Simulation summary

r2SCAN+rVV10 gives H/diamond(100), coverage 7.9 H nm⁻², adsorbed on the clean 2×1 reconstruction with symmetric dimers (1.01 nm² cell) (remark: from a provisional projection; r2SCAN+rVV10's magnetism here may be an artefact) an initial-state average ICOHP of the back bonds to C left unbroken, for surface C that gains 1 added H neighbors of -12.84 eV and an average back-bond ICOHP to C after surface modification (unbroken bonds, surface C with 1 added H) of -10.17 eV.
ωB97M-V//ωB97X-D3(BJ) gives the gas-phase dissociative ionization e⁻ + HtBu-amd → tBu-amd⁺ (rearranged) + H + 2 e⁻ (parent molecule: N,N'-di-tert-butylacetamidine) a thermodynamic threshold (T = 0 K) of 9.33 eV.
HSE06 on r2SCAN geometries predicts that a Ga atom (bonded to 5 O at 1.87 to 2.11 Å) in amorphous multicomponent oxide with In, Ga and Zn cations in a mole ratio of 3:1:2 (defect-free, quenched sample 1) (remark: such values missed their lab check; a learned potential made the glass) has a ⁷¹Ga QCC (C_Q) of -15.3 MHz.
rev-vdW-DF2 predicts that the reaction CHCHCHCHC* + O* → CCHCHCHC* + OH* on Co(0001) (remark: this method missed its lab check; the program warned about an electronic state) has a transition-state energy relative to the separately adsorbed reactants of 1.06 eV.
r2SCAN+rVV10 predicts that polar o-HfO₂ (010) (bulk Pmn2_1, free-standing slab, 8 cation layers) (indexed on a 3.4 × 5.1 × 3.8 Å cell, bare) (remark: not checked against measurements; it may have no barrier to the lower form; only metastable; the k-mesh can miss a band edge) has a χ (bulk CBM, two-surface average) of 3.57 eV.
DFT-r2SCAN predicts that an In atom (bonded to 5 O; 3.68 Å from the defect) at an O vacancy (charge +2; the missing O was bonded to 2 In and 1 Zn; nearest metals Zn at 2.1 Å, In at 2.2 Å, In at 2.3 Å, In at 3.3 Å and Zn at 3.5 Å) in amorphous multicomponent oxide with In, Ga and Zn cations in a mole ratio of 2:1:3 (remark: such values missed their lab check, which had only other elements; a learned potential made the glass) has a ¹¹⁵In C_Q of 99 MHz and an EFG tensor asymmetry of 0.72.
optB88-vdW//rev-vdW-DF2 predicts that the H-transfer step from adsorbed SiH₂(CH₃)₂ to the Cu(111) surface, SiH₂(CH₃)₂* → SiH(CH₃)₂* + H* (remark: not checked against measurements) has a reaction energy at infinite separation of the adsorbed species of -0.33 eV.
HSE06 on r2SCAN+rVV10 geometries gives Gd/Nb co-substituted Hf₀.₅Zr₀.₅O₂ (monoclinic, P21/c) with cation fractions of 12.5% and 12.5%, respectively (stress-free, one quasi-random Hf12Zr12Gd4Nb4O64 cell) (remark: not checked against measurements; 4f levels left out) a highest occupied state relative to that of the ferroelectric Pca2_1 phase (anion alignment) of -0.02 eV and a ΔE_CBM vs polar Pca21 phase (anion alignment) of -0.18 eV.
DFT-r2SCAN gives heavily doped InP (F-43m) with 3.7% substitution of P by C ([C] = 7.3×10²⁰ cm⁻³) (periodic array of neutral dopants, at the undoped r2SCAN+rVV10 lattice, no spin-orbit coupling) (remark: the same calculation in HSE06 missed its lab check) an upward shift of the absorption onset energy of 0.204 eV, an optical (conductivity) effective mass of holes of 0.531 m_0 and an intraband plasma frequency of 1.37 eV.
DFT-HSE06 gives a vacancy of Mg in MgO [Fm-3m] (in its lowest form at each charge) (remark: not checked against measurements) a (-2/-1) thermodynamic transition level above the valence band edge of 1.05 eV, a pressure coefficient of ε(-1/-2) − E_V of 11 meV/GPa and a d[E_C − ε(-1/-2)]/dP of 53 meV/GPa.
ωB97M-V//r2SCAN+rVV10 predicts that the reaction In* + 3 F* + Ga(NMe2)3(g) → In vacancy + InF2(NMe2)(g) + GaF(NMe2)2(g) at a top In atom (originally bonded to 3 O and 3 F) on fluorinated In₂O₃(111) surface of the bixbyite phase at a F coverage of 3.4 nm⁻² (1.78 nm² cell) (remark: r2SCAN+rVV10 missed its lab check on which materials etch) has an overall ΔE per removed atom of 6.35 eV.
DFT-r2SCAN gives B at an interstitial site in diamond-cubic Ge [Fd3̄m] (in the lowest form on its migration path) (remark: a rival form or path lies close; this method missed its lab check) a relaxation volume for q = +1, E_F at the VBM of 18.8 Å3 and a V_rel (q = +1, E_F = CBM) of 26.2 Å3.
ωB97M-V//ωB97X-D3(BJ) gives gaseous MoCpMe2⁺ (cation of: (cyclopentadienyl)dimethylmolybdenum) (remark: a ground state's spin is unsure) a ground-state spin multiplicity (2S + 1) of 3.
binary-encounter-Bethe (BEB) theory on Hartree-Fock orbitals with an ωB97M-V threshold gives gaseous InMe(NHtBu) (name: (tert-butylamido)(methyl)indium) (remark: not checked against measurements) a total ionization cross section at an incident electron energy of 50 eV of 19.0 Å², a total ionization cross section at an incident electron energy of 70 eV of 20.1 Å², a total ionization cross section at an incident electron energy of 100 eV of 19.7 Å², a total ionization cross section at an incident electron energy of 200 eV of 15.7 Å², a total ionization cross section at an incident electron energy of 500 eV of 9.37 Å² and a total ionization cross section at an incident electron energy of 1000 eV of 5.73 Å².
transition-state theory on optB88-vdW//r2SCAN+rVV10 gives HfCl4 adsorbed on a full inhibitor layer of 2,2,6,6-tetramethyl-3,5-heptanedione (enol) (bound by Hthd + NH2* → C11H19O2* + NH3; 1.7 per nm²), less one molecule per cell, on amorphous Si3N4 with 4.3 NH2 and 4.3 NH per nm² (1.16 nm² cell, gas at 10 Pa) (remark: not checked against measurements; one patch of a glass that a learned potential made; the reference layer relaxed to a lower form; the slab has a lower form; with estimated vibrations) a log10 of the fractional coverage of physisorbed or chemisorbed intact molecules in equilibrium with the gas at 250 °C, not counting reactions of 0.0.
DFT-r2SCAN gives wurtzite Al0.75Sc0.25N with La on 4.17% of the cation sites (stress-free, one quasi-random Al34Sc12La2N48 cell, uniform polarization reversal through the layered hexagonal structure) (remark: the same calculation in r2SCAN+rVV10 missed its lab check; real films switch at far lower fields) an intrinsic E_c from the steepest slope of the path (forward) of 22.0 MV/cm and an intrinsic coercive field from the maximum slope of the switching path, backward of 21.6 MV/cm.
r2SCAN+rVV10 predicts that SiH₄ adsorbed on fluorinated bixbyite Y₂O₃(111) with 3.1 bridging F per nm² (coverage 0.52 per nm², intact) has a shortest bond length between an H atom of the adsorbate and an Y atom of the surface of 2.35 Å, a shortest bond length between an Si atom of the adsorbate and an O atom of the surface of 1.80 Å and a largest-magnitude change in Si-H bond length on adsorption (signed) of 0.064 Å.
HSE06 on r2SCAN+rVV10 geometries predicts that dual cation-doped m-Hf₀.₅Zr₀.₅O₂ (P21/c) with La on 3.12% and Sc on 3.12% of cation sites and charge-compensating vacancies on 1.56% of O sites (stress-free, one quasi-random Hf15Zr15LaScO63 cell) (remark: not checked against measurements) has a highest occupied state relative to that of the ferroelectric Pca2_1 phase (anion alignment) of 0.03 eV and a ΔE_CBM vs polar Pca21 phase (anion alignment) of 0.13 eV.
DFT-r2SCAN predicts that interstitial C (Cᵢ) diffusion in α-quartz GeO₂ (path: the lowest for long-range travel along one line, charge 0) (remark: a rival form or path lies close; not checked against measurements) has a pressure derivative of the migration barrier, dE_m/dP of 6.2 Å3, a slope of migration energy vs. tensile biaxial strain in the (001) plane of -113 meV/%, a lowest (signed) strain coefficient of the migration energy among orientations, under uniaxial tension along [100] of -53 meV/% and a highest change in migration barrier per unit tensile strain over all orientations, uniaxial stress along [100] of -19 meV/%.
r2SCAN+rVV10//rev-vdW-DF2 gives the reaction Ti(CH3C(CH2)CH3)(N(CH3)2)2Cl* → Ti(N(CH3)2)2Cl* + CH3C(CH2)CH3* on Al-terminated γ-TiAl(110) (remark: this method puts whole depositions too far uphill; the slab's lower magnetic state isn't used) a reaction energy at infinite separation of the adsorbed species of -0.54 eV.
DD-r2SCAN predicts that Ge incorporated on the Zr sublattice in monoclinic ZrO₂ (net spin 1 μB at charge -1 and 0 μB at charge -2) (remark: one charge is never the lowest (negative U); such barriers missed their lab check, and real ones can be far lower) has a classical activation energy for electron capture at charge -1, from the CC diagram of 0.20 eV and a Marcus barrier for electron capture in charge state -1 of 0.15 eV.
ωB97M-V/C-PCM//B3LYP-D4 predicts that Al silicate Al-O scission by OH⁻ (Al(OH)₂(H₂O)-OSi(OH)₃ cluster, aqueous phase) (3 further explicit waters, etchant at 1 mol/L) (remark: this method missed its lab check; includes the metal's uptake of water; the metal may hold too few waters; forms with a further bridge, which can be much lower, were left out) has a ΔG of the reactant complex vs. separated reactants (25 °C) of -90.1 kJ/mol and a product-complex free energy at 25 °C, referenced to the free reactants of -70.9 kJ/mol.
RPBE//r2SCAN+rVV10 predicts that the reaction Mg (adatom) + Al (top layer) → Mg (top layer) + Al (adatom) (an adatom's exchange into the top layer) on clean (110) surface of AlAs (1.36 nm² cell) (remark: not checked against measurements) has a reaction energy of 0.48 eV and a reaction energy to the product at the most stable site found of -0.23 eV.
DFT-HSE06 gives O at an interstitial site in cristobalite-like GeSe₂ [I4̄2d] (remark: the guest may have taken a host atom's site) a shortest O–Ge bond length, q = 0 of 1.80 Å.
DFT-HSE06 gives a F–Mg defect pair (Fᵢ–Mg_Si) in α-quartz SiO₂ [P3₂21] (charge -2, spin 1/2, about C1 symmetry, nucleus: Mg with 4 O at 1.89 to 2.19 Å and 1 F at 2.09 Å, part of the defect, 2.19 Å from the atom with the most spin) (remark: the isotropic part lacks core polarization) a ²⁵Mg HFC principal component A_ii (smallest in magnitude) of 0.25 MHz, a principal value of A(²⁵Mg) with the second-largest magnitude of 1.78 MHz and a ²⁵Mg HFC principal component A_ii (largest in magnitude) of 1.83 MHz.
r2SCAN-D4//ωB97X-D3(BJ) gives the gas-phase ligand-exchange reaction SiCl(CH₃)₃ + Zn(C₂H₅)₂ → Si(CH₂CH₃)(CH₃)₃ + Zn(C₂H₅)Cl (remark: not checked against measurements) an enthalpy of reaction at 298 K of -53.3 kJ/mol.
r2SCAN-D4//PBE0-D3(BJ) gives the gas-phase reaction In(OiPr)3 → In(OH)(OiPr)2 + propene (remark: not checked against measurements) a ΔH‡ (298 K), one step of 229.4 kJ/mol.
PBE0-D3(BJ) gives the gas-phase reaction Ir(allyl)(CO)2 + NH3 → Ir(NH2)(CO)2 + propene an absolute value of the TS imaginary frequency of 659 cm-1, a breaking N-H bond length in the transition state of 1.498 Å, a breaking Ir-C bond length in the transition state of 3.480 Å, a R_TS(C-H) for bond formation of 1.239 Å and a R_TS(Ir-N) for bond formation of 2.057 Å.
r2SCAN+rVV10 gives the reaction Zr(hfac)2* + 2 F* → Zr vacancy + ZrF2(hfac)2(g) at a top Zr atom (originally bonded to 6 F) on amorphous ZrF4 (1.39 nm² cell) (remark: not checked against measurements; crowded by its periodic images; one site of one small amorphous model) an etch product desorption energy of 3.44 eV.
ωB97M-V//ωB97X-D3(BJ) predicts that dissociative electron attachment to gas-phase SiCl₃Br yielding Cl⁻ and SiCl₂Br (remark: not checked against measurements) has a thermodynamic threshold (T = 0 K) of 1.09 eV.
r2SCAN+rVV10 predicts that a polar Pca2_1 HfO₂(001) slab between the Ti faces of two TiN(111) electrodes shorted together (6 cation planes thick, rock-salt TiN strained to fit the film, abrupt single-domain model, polarization counted from cubic fluorite) (remark: not checked against measurements; the film is so thin that its interfaces distort its middle) has a normalized out-of-plane polarization P/P_bulk in the middle of the film of 101 %.
LAK on r2SCAN geometries predicts that an H atom (of a hydroxyl; nearest O at 0.996 and 1.74 Å; its O has Ga at 1.90 Å (which has 4 O), Ga at 1.93 Å (5 O)) at an O vacancy holding two H (charge +2; as one H on metal and a hydroxyl; the missing O was bonded to 2 Ga and 2 Zn; nearest metals Ga at 1.8 Å, Zn at 2.2 Å, Ga at 2.3 Å, Zn at 2.5 Å and Ga at 3.2 Å) in non-crystalline Ga-Zn oxide of metal composition Ga:Zn = 5:1 (remark: such values missed their lab check, which had only other elements; a learned potential made the glass) has a ²H QCC (C_Q) of 0.201 MHz and an EFG tensor asymmetry of 0.07.